Computed values

Crystal & Space group & System & Method & Remark & Result \\
\hline
Mg-Cu-Zn compound MgCu$_{2}$Zn$_{4}$ & R$\bar{3}$m & (0001)-oriented surface, film thickness 12.4 Å & r2SCAN & - & mean nearest-neighbour (NN) spacing 2.487 Å; vertical distance between the film's topmost and bottommost nuclei 11.55 Å; shortest interatomic distance d$_{min}$ 2.457 Å \\
lanthanum palladium boride La$_{2}$Pd$_{6}$B & P$\bar{3}$m1 & (0001)-oriented surface, film thickness 10.6 Å & HSE06 & doubtful: it includes the strain energy of another functional's geometry & surface energy γ 0.82 J/m^2 \\
Li-Mn-Pt-Sn compound LiMnPt$_{2}$Sn$_{2}$ & P$\bar{4}$m2 & - & PBEsol & - & ν$_{VRH}$ 0.396; longitudinal sound speed in the polycrystalline material 3.656 km/s; aggregate shear-wave velocity V$_{S}$ 1.518 km/s; Θ$_{D}$ (elastic) 190.8 K \\
rubidium copper oxide RbCuO$_{2}$ & C2/c & (100)-oriented surface, film thickness 6.4 Å & PBEsol & - & surface energy γ 0.27 J/m^2 \\